DFT results

HSE06 gives a (11$\bar{2}$0) slab of Na$_{2}$CdSTe (P3m1) (thickness t = 6.8 Å) a surface energy of 0.36 J m-2.
HSE06 predicts that In6AlAs5Sb2 (P1) has a calculated widest band gap in the vicinity of the Fermi level of 0.398 eV and a calculated HOMO-LUMO gap of 0.398 eV.
r2SCAN predicts that a (110) slab of Ru$_{4}$FeGa$_{5}$ (P4/mmm) (thickness t = 4.2 Å) has a DOS near E$_{F}$ (about ±0.2 eV) of 0.669 states/eV per atom and a maximum site-projected spin moment of 3.069 μ_B.
HSE06 gives Mg2TeSe (P4/mmm) a calculated band gap of 1.42 eV.